Ta3Si2 [P4/mbm], As substituting for Si, 1 in 12 by HSE06 → density of states N(E) averaged over approximately E_F ± 0.4 eV 0.429 states/eV per atom